DFT results

compound; symmetry; theory; remark; photon energy at which the direct absorption coefficient reaches 1 μm⁻¹ [eV]; theoretical E_onset − Eg [eV]; photon energy at which the direct absorption coefficient reaches 10 μm⁻¹ [eV]; optical absorption coefficient for vertical transitions at a wavelength of 589 nm [per μm]; ideal PCE at 0.5 μm absorber thickness (direct transitions only) [%]
C₄H₄O₂N₂; P1̄; r2SCAN+rVV10 shifted to the HSE06 gap; -; 3.58; 0.19; 3.88; 0.00; 0.9
YInS₃; Ama2; r2SCAN+rVV10 shifted to the HSE06 gap; -; 3.16; 0.13; 3.83; 0.00; 3.2
K₃NaS₂; Ibam; r2SCAN+rVV10 shifted to the HSE06 gap; -; 3.46; 0.08; 4.17; 0.00; 1.4
Na₂Ca₂NpO₆; C2/m; r2SCAN shifted to the HSE06 gap; -; 5.25; 1.05; 5.40; 0.00; 0.0
C₉H₁₃NO₄; Cc; r2SCAN+rVV10 shifted to the HSE06 gap; -; 4.57; 0.25; 4.59; 0.00; 0.0
Rb₂SrAs₂O₆; C2/m; r2SCAN shifted to the HSE06 gap; -; 5.16; 0.01; 5.50; 0.00; 0.0
Bi₂P₄O₁₃; C2/c; r2SCAN shifted to the HSE06 gap; -; 6.42; 0.09; 6.52; 0.00; 0.0
KZnScS₃; Cmcm; r2SCAN shifted to the HSE06 gap; -; 3.26; 0.09; 3.71; 0.00; 2.4
C₈H₈Cl₂CoN₄; I4₁22; r2SCAN+rVV10 shifted to the HSE06 gap; -; 3.85; 0.20; 4.50; 0.00; 0.2
RbNbOCl₄; C2; r2SCAN+rVV10 shifted to the HSE06 gap; -; 3.81; 0.08; 3.91; 0.00; 0.3
Fr2LiF3; C2/m; r2SCAN shifted to the HSE06 gap; -; 7.22; 0.20; 8.31; 0.00; 0.0
LiTl₂VCl₅; Cmc2₁; r2SCAN+U+rVV10 shifted to the HSE06 gap; -; 3.81; 1.06; 4.84; 0.00; 2.2
Sc₂AlCrO₆; R3; r2SCAN+U shifted to the HSE06 gap; -; 5.27; 0.04; 6.42; 0.00; 0.0
RbCuC₂; P4₂/mmc; r2SCAN shifted to the HSE06 gap; -; 3.10; 0.01; 3.35; 0.00; 3.4
C₂₁H₁₄ClFO₂; P1̄; r2SCAN+rVV10 shifted to the HSE06 gap; -; 3.17; 0.00; 3.22; 0.00; 3.0
Ni(NO3)2·6H2O; P-1; r2SCAN+U+rVV10 shifted to the HSE06 gap; -; 5.70; 0.68; 6.40; 0.00; 0.0
K₂Cu₂TiS₄; P4₂/mcm; r2SCAN shifted to the HSE06 gap; -; 2.98; 0.36; 3.19; 0.00; 4.4
C4H12BKO12Sr; P1; r2SCAN+rVV10 shifted to the HSE06 gap; -; 6.20; 0.02; 7.31; 0.00; 0.0
Na2H4Te2O7; P-1; r2SCAN shifted to the HSE06 gap; -; 5.11; 0.09; 5.26; 0.00; 0.0
LaInO₃; P6₃cm; r2SCAN shifted to the HSE06 gap; -; 3.95; 0.31; 4.48; 0.00; 0.1
Na3PaCl7; Cm; r2SCAN+rVV10 shifted to the HSE06 gap; -; 4.91; 1.63; 5.04; 0.00; 0.4
K₂AcPuO₆; P2₁/c; r2SCAN shifted to the HSE06 gap; -; 3.41; 0.19; 3.59; 0.00; 1.7
Ba₃Ga₂HfO₈; P3̄m1; r2SCAN shifted to the HSE06 gap; -; 5.51; 0.09; 6.32; 0.00; 0.0
Mn2(HPO3)F2; Pnma; r2SCAN+U shifted to the HSE06 gap; -; 6.22; 0.35; 6.77; 0.00; 0.0
NaCrV₂O₇; C2; r2SCAN+U shifted to the HSE06 gap; -; 3.66; 0.13; 3.91; 0.00; 0.8
PbPmInBr₆; P3̄1c; r2SCAN+rVV10 shifted to the HSE06 gap; 4f levels left out; 3.82; 0.10; 3.92; 0.00; 0.2
CdNiGe₂O₆; C2/c; r2SCAN+U shifted to the HSE06 gap; -; 4.12; 0.78; 4.98; 0.00; 0.2
Cd₃MnBr₈; R3̄m; r2SCAN+U+rVV10 shifted to the HSE06 gap; -; 4.37; 0.67; 5.03; 0.00; 0.0
Ba₆Mg₇F₂₆; Immm; r2SCAN shifted to the HSE06 gap; -; 9.51; 0.19; 10.32; 0.00; 0.0
ZnZr(SO4)3; R3c; r2SCAN shifted to the HSE06 gap; -; 5.97; 0.05; 6.26; 0.00; 0.0
Na₆OCl₄; R3̄c; r2SCAN shifted to the HSE06 gap; -; 3.68; 0.33; 6.51; 0.00; 0.9
BaBiCoO4; P-1; r2SCAN+U shifted to the HSE06 gap; -; 3.65; 0.03; 4.09; 0.00; 0.6